Computed values

Formula, System, Theory, Remark, Result
bromellite (BeO), "H(i) center, in its lowest form at each charge", DD-r2SCAN, not checked against measurements, "lowest principal value of the force dipole tensor at defect charge q = +1, Fermi level at the top of the valence band (positive when it dilates the crystal) 3.4 eV; intermediate principal component of the defect elastic dipole in charge state +1, Fermi energy at the valence-band maximum, positive for a defect that expands the host 3.4 eV; largest elastic dipole eigenvalue at charge +1, Fermi energy at the valence-band maximum (positive if the lattice expands) 13.1 eV"
amorphous In-Ga-Zn-O (In:Ga:Zn = 1:3:2), "In atom (bonded to 5 O at 2.07 to 2.23 Å), defect-free, quenched sample 7", LAK on r2SCAN geometries, "such values missed their lab check, which had only other elements; a learned potential made the glass", ¹¹⁵In nuclear quadrupole coupling constant (C_Q) -221 MHz
the gas-phase protolysis CoCp(CO)2 + N2H4 → Co(NH2NH)(CO)2 + CpH, -, CCSD(T)//ωB97X-D3(BJ), the same calculation in ωB97M-V missed its lab check on transition metals' reaction enthalpies; a large T1 diagnostic, enthalpy of reaction at 298 K 121.5 kJ/mol
β-Si3N4, "N(Si) center, charge -1, C1 symmetry, local vibrational mode: the 2nd highest of 2 found about its light atoms, mostly of atoms other than the defect's N, in a phonon gap", r²SCAN, "the defect has a further local mode, which wasn't calculated", fractional contribution to the kinetic energy of the mode from one nitrogen atom located 1.37 Å from the defect nitrogen 0.43; fractional contribution to the kinetic energy of the mode from one nitrogen atom located 1.33 Å from the defect nitrogen 0.17; kinetic energy distribution (KED) fraction for one silicon atom in the vicinity of the defect 0.14; fractional contribution of the defect's nitrogen atom to the kinetic energy of the mode 0.06
hydroxylated (-111) face of monoclinic-phase HfO2 bearing 2.3 terminal and 2.3 bridging OH groups per square nanometer, "surface Hf atom (bonded to 7 O, and to F of the adsorbate; 1.9 Å below the adsorbate-free surface's top heavy atom) beside reacted ClF3 (split into ClF2 (on Hf) and F (on Hf)), coverage 0.76 per nm²", PBEsol ΔSCF on r2SCAN+rVV10 geometries, "its lab check passed, but had no case like this; its calibration, in a metal, may not carry over; other products may be lower; less sure for a transition metal in a compound", "Hf 4f7/2 binding energy (referenced to the vacuum level of the adsorbate-free surface, calibrated to one measured line) 21.53 eV"
amorphous In-Ga-Zn-O (In:Ga:Zn = 2:2:1), "O atom (bonded to 1 In and 2 Zn; 3.98 Å from the defect) at interstitial H (charge -1; as H on metal; nearest metals Zn at 1.6 Å, In at 2.0 Å, In at 3.3 Å, Ga at 3.4 Å and In at 3.6 Å)", r²SCAN, "not checked against measurements; a learned potential made the glass; usually not the lowest form at this charge; includes a lasting rearrangement of the glass; without the cell's charged background, about 0.2 eV higher per unit of positive charge; with the core hole its sign may differ", O 1s XPS binding energy shift (initial-state approximation) referenced to the mean of all O sites in the defect-free film -0.72 eV; initial-state ΔBE(O 1s) vs. the same atom without the defect -0.09 eV
amorphous Ga-Zn oxide (Ga:Zn = 1:5), "Ga atom (with a share of the trapped electrons; neighbours O at 1.90, 1.93 and 1.97 Å; nearest metal Zn at 2.41 Å; 2.93 Å from the defect) at an O vacancy holding one H (charge -1; as H on metal; the missing O was bonded to 1 Ga and 2 Zn; nearest metals Zn at 1.8 Å, Zn at 2.1 Å, Zn at 2.7 Å, Zn at 2.7 Å and Ga at 2.9 Å)", HSE06 on r2SCAN geometries, "such values missed their lab check; a learned potential made the glass; metals trap two of the electrons, and in HSE06 such forms are almost never as stable as charge +1", ⁷¹Ga NMR quadrupolar coupling parameter C_Q 36.9 MHz; EFG asymmetry parameter η 0.52
free-standing (011) slab of polar orthorhombic (Pca21) Hf0.5Zr0.5O2 with 12 cation layers, "polar axis c, Hf and Zr in alternate planes, with 1 × (OH⁻ added on the positive face and H⁺ added on the negative face) per 37 Å² cell", PBEsol on r2SCAN+rVV10 geometries, not checked against measurements, "specific surface energy (mean of both faces, relative to the crystal and free H2O at 0 K) 1.09 J/m²; excess energy over the bulk monoclinic (P21/c) polymorph and free H2O molecules at 0 K 267.9 meV per cation; ΔE_bulk of the parent phase relative to the m-phase (P21/c) 55.2 meV per cation"
an isolated pair of neutral B and Sn atoms, "lowest electronic state found, classical scattering by the repulsive part of the potential, B striking Sn at rest, by laboratory energy", scalar-relativistic r2SCAN, not checked against measurements, nuclear stopping cross section at 109 eV 43.8 eV Å²; nuclear stopping cross section at 327 eV 73.5 eV Å²; nuclear stopping cross section at 1091 eV 114 eV Å²; nuclear stopping cross section at 3273 eV 145 eV Å²
"aqueous conversion of [Sc(OH)4(H2O)2]⁻ (distorted octahedral, singlet) to [Sc(OH)4]⁻ (tetrahedral, singlet)", balanced by liquid water, PBE0-D3(BJ)/SMD//B3LYP-D4 with no outer waters, not checked against measurements, standard Gibbs energy difference (products − reactants) at 25 °C -22.6 kJ/mol
clean W(110) surface, "MoCl5 adsorbed on a full inhibitor layer of N,N-dimethylaniline (bound by PhNMe2 → C8H10N* + ½ H2; 2.0 per nm²), 1.48 nm² cell", optB88-vdW//r2SCAN+rVV10, "not checked against measurements; the adsorbed precursor is ionized, so this holds only at about one per cell", non-dissociative adsorption energy (negative if bound) -2.51 eV
clean Cu(111) surface, "one impact of a neutral 15 eV Ar atom, incident along the normal, aimed at a point 0.1 Å from the middle of the widest gap between the top atoms, on a line that passes 1.36 Å from Cu at the top and 1.47 Å from Cu at the top, slab at 0 K, depths below the host's highest atom, negative above it", r2SCAN molecular dynamics, "one trajectory, not a mean", distance from the projectile to the nearest atom at 1.3 fs 3.98 Å; distance from the projectile to the nearest atom at 8.9 fs 3.38 Å; distance from the projectile to the nearest atom at 16.6 fs 2.80 Å; distance from the projectile to the nearest atom at 24.5 fs 2.26 Å; distance from the projectile to the nearest atom at 33.3 fs 1.83 Å; distance from the projectile to the nearest atom at 37.8 fs 1.74 Å
amorphous In-Ga-Zn-O (In:Ga:Zn = 2:1:2), "Zn atom (bonded to 4 O at 1.96 to 2.10 Å), defect-free, quenched sample 2", HSE06 on r2SCAN geometries, such values missed their lab check; a learned potential made the glass, ⁶⁷Zn quadrupolar coupling constant C_Q 30.2 MHz
wurtzite GaN with Ca on 8.33% of the cation sites and Ge on 8.33% of the cation sites, "stress-free, one quasi-random Ga40Ca4Ge4N48 cell, single domain", DFT-LDA, not checked against measurements, "e33 0.85 C/m2; e31 -0.43 C/m2; e15 -0.36 C/m2; e31,f -0.70 C/m2"
"amorphous SiO2 after drying, with 1.4 free OH/nm² and exposed, strained Si centers", "Si atom (bonded to 3 C and N; one of 2 alike) of intact adsorbed SiMe3(NHSiMe3), coverage 0.69 per nm²", r2SCAN+rVV10, "one small patch, and a learned potential made the glass; the surface is metastable, as it has a lower form", minimum Si–C bond length 1.85 Å; d_max(Si–C) 1.87 Å; interatomic distance between bonded Si and N atoms 1.86 Å; height h above the top non-H atom of the adsorbate-free slab 1.4 Å
amorphous In-Ga-Zn-O (In:Ga:Zn = 4:2:3), "O atom (bonded to 2 In and 1 Zn; 2.82 Å from the defect) at an O vacancy holding one H (charge +1; as H on metal; the missing O was bonded to 2 In and 2 Zn; nearest metals Zn at 1.8 Å, Zn at 1.9 Å, In at 2.0 Å, In at 2.6 Å and In at 3.7 Å)", HSE06 on r2SCAN geometries, "such values missed their lab check; a learned potential made the glass; the sign means little, as η is near 1", ¹⁷O quadrupole coupling constant (C_Q) 5.88 MHz
a-InGaZnO4 cooled at a rate of 270 × 10¹² K/s, "O atom (bonded to 2 In, 1 Ga and 1 Zn; to 1 In, 1 Ga and 2 Zn without the defect; 3.54 Å from the defect) at an O vacancy (charge +2; the missing O was bonded to 2 In and 2 Zn; nearest metals In at 2.2 Å, In at 2.4 Å, Zn at 2.7 Å, Zn at 2.9 Å and Zn at 3.1 Å)", HSE06 on r2SCAN geometries, such values missed their lab check; a learned potential made the glass, ¹⁷O quadrupole coupling constant (C_Q) -2.28 MHz
an SnS-type monolayer of GeS, "at -2% strain along the armchair axis with the other axis held, uniform polarization reversal at fixed lattice, at the transition state", r2SCAN+rVV10, not checked against measurements, shortest Ge–S bond length for 5-coordinate Ge 2.33 Å; d_max(Ge–S) for 5-coordinated Ge 3.31 Å
adlayer of acac on Ru/Si-terminated CsCl-type RuSi(110), "0.97 nm² cell, acac: acetylacetonate", RPBE//rev-vdW-DF2, not checked against measurements, "adsorbate formation energy, averaged over all adsorbates at 1.0/nm², with respect to CH4(g), H2O(g) and H2(g) 6.76 eV; adsorbate formation energy, averaged over all adsorbates at 2.1/nm², with respect to CH4(g), H2O(g) and H2(g) 7.00 eV; adsorbate formation energy, averaged over all adsorbates at 3.1/nm², with respect to CH4(g), H2O(g) and H2(g) 7.29 eV; adsorbate formation energy, averaged over all adsorbates at 4.1/nm², with respect to CH4(g), H2O(g) and H2(g) 7.33 eV; adsorbate formation energy, averaged over all adsorbates at 5.1/nm², with respect to CH4(g), H2O(g) and H2(g) 7.80 eV"
Ga2O3 in the amorphous phase, "O atom (bonded to 3 Ga; 2.81 Å from the defect) at interstitial H (charge -1; as H on metal; nearest metals Ga at 1.6 Å, Ga at 2.4 Å, Ga at 2.6 Å, Ga at 2.9 Å and Ga at 2.9 Å)", LAK on r2SCAN geometries, such values missed their lab check; a learned potential made the glass; the structure isn't a minimum in HSE06; usually not the lowest form at this charge, ¹⁷O quadrupole coupling constant (C_Q) 5.57 MHz
"release of N,N'-dimethylacetamidinate from adsorbed Al(Me-amd)Cl2 as Me-amd*, leaving AlCl2*, on Al/Co-terminated CoAl(110)", "Me-amd: N,N'-dimethylacetamidinate", RPBE//rev-vdW-DF2, the top lies below the separated reactants or products, "forward barrier Ea,fwd, referenced to the adsorbed reactant -0.02 eV; transition-state energy relative to the gas-phase reactant 0.00 eV"
4H-SiC(000-1) with all other sites capped by H, "reaction SiH3CH3(g) → SiH2CH3* + H* (dissociative adsorption) at two neighbouring top atoms (bare C and bare C), 0.98 nm² cell", r2SCAN+rVV10, not checked against measurements, reactant adsorption energy (negative if bound) -0.32 eV; reaction energy from separated reactants to product -4.28 eV
the gas-phase dissociation BH3(SMe2) → BH2(SMe2) + H, -, r2SCAN-D4//ωB97X-D3(BJ), not checked against measurements, bond dissociation energy D_0 3.78 eV
N dopant at the O site of amorphous Ga-Zn-O with cation ratio Ga:Zn = 2:1, "at an O site originally bonded to Ga at 1.82 Å, Ga at 1.84 Å, Zn at 1.95 Å, Fermi level at the conduction band minimum, against ½N2 and ½O2", r²SCAN, "a learned potential made the glass; not checked against measurements, and a related check on crystals missed; one site in one model", formation energy of the defect in the +1 charge state 5.88 eV; formation energy of the defect in the -1 charge state 3.80 eV